{"formula": "orthorhombic Au1 Cu2 Ga1 Te4", "sg": "Pmm2, no. 25", "xc": "r2SCAN+SOC", "remark": "doubtful: it includes the strain energy of another functional's geometry", "ΔE vs. I-42m order [meV per atom]": 4.004}